beta-V3S / r²SCAN / compressive thermal stress along a per unit temperature rise in a fixed cell at 300 K 4.8 MPa/K / temperature derivative of thermal pressure in the b direction at 300 K 4.8 MPa/K / ∂Pc/∂T at constant strain at 300 K 5.9 MPa/K
2H-NbSe2 (P6_3/mmc, #194) / r²SCAN+rVV10 / compressive thermal stress along a per unit temperature rise in a fixed cell at 300 K 1.5 MPa/K / temperature derivative of thermal pressure in the b direction at 300 K 1.5 MPa/K / ∂Pc/∂T at constant strain at 300 K 0.68 MPa/K
Ag3Mg2SbO6 (P3112) / r²SCAN / compressive thermal stress along a per unit temperature rise in a fixed cell at 300 K 3.0 MPa/K / temperature derivative of thermal pressure in the b direction at 300 K 3.0 MPa/K / ∂Pc/∂T at constant strain at 300 K 2.3 MPa/K
Cu2ZnSnS4 (I-4) / r²SCAN / compressive thermal stress along a per unit temperature rise in a fixed cell at 300 K 2.2 MPa/K / temperature derivative of thermal pressure in the b direction at 300 K 2.2 MPa/K / ∂Pc/∂T at constant strain at 300 K 2.2 MPa/K